* amorphous In-Ga-O with In:Ga = 3:1, O atom (bonded to 4 In; 3.91 Å from the defect) at interstitial H (charge +1; as a hydroxyl; nearest metals Ga at 2.2 Å, In at 2.6 Å, In at 3.0 Å, Ga at 3.1 Å and In at 3.2 Å): HSE06 on r2SCAN geometries (remark: such values missed their lab check; a learned potential made the glass) NQCC C_Q for ¹⁷O -3.19 MHz
* amorphous InGaZnO_x (In/Ga/Zn molar ratio 2/1/1), O atom (bonded to 2 In, 1 Ga and 1 Zn; 2.75 Å from the defect) at an O vacancy holding one H (charge -1; as H on metal; the missing O was bonded to 1 In and 2 Ga; nearest metals Ga at 1.9 Å, Ga at 2.0 Å, In at 2.3 Å, In at 3.0 Å and Zn at 3.5 Å): LAK on r2SCAN geometries (remark: such values missed their lab check; a learned potential made the glass; it may ionize in a larger cell; metals trap two of the electrons, and in HSE06 such forms are almost never as stable as charge +1) NQCC C_Q for ¹⁷O -3.07 MHz
* amorphous In-Ga oxide (In:Ga = 1:5), O atom (bonded to 3 Ga at 1.83 to 1.99 Å), defect-free, quenched sample 7: HSE06 on r2SCAN geometries (remark: such values missed their lab check; a learned potential made the glass; the sign means little, as η is near 1) NQCC C_Q for ¹⁷O -5.05 MHz
* amorphous InGaZnO_x (In/Ga/Zn molar ratio 1/3/6), O atom (bonded to 1 Ga and 3 Zn at 1.81 to 2.36 Å), undefected host, quenched structure no. 5: HSE06 on r2SCAN geometries (remark: such values missed their lab check; a learned potential made the glass) NQCC C_Q for ¹⁷O 4.29 MHz